Computed values

ScSbSe2Te in R3m
functional: optB88-vdW
remark: without LO-TO splitting
highest optical phonon frequency at Γ: 247 cm^-1